Simulation summary

At the rVV10 level, ordered Hf0.4Zr0.6Se2 (C2/m) shows an E_f of -1.30 eV atom⁻¹.

According to MACE-MPA-0 (machine-learned potential), Sc5PtAu4 (P4/mmm) has an E_f of -0.89 eV atom⁻¹.

According to OFR2, IrBaP (Cmce) (remark: doubtful: it includes the strain energy of another functional's geometry) has an E_f of -1.01 eV atom⁻¹.

At the DFT-LDA level, W2Ta5CN6 (P3m1) (remark: doubtful: it includes the strain energy of another functional's geometry) shows an E_f of -1.30 eV atom⁻¹.